r²SCAN with spin–orbit coupling predicts that CrGaIr2 (I4/mmm, #139) has an orbital moment per Cr atom (M ∥ c) of 0.033 Bohr magnetons and a m_L(Cr) with spins along the a direction of 0.061 Bohr magnetons.
r²SCAN predicts that Cs2PuF6 (P-3m1) has a minimum plutonium–fluorine bond distance d_min of 2.16 Å and a minimum cesium–fluorine bond distance d_min of 3.06 Å.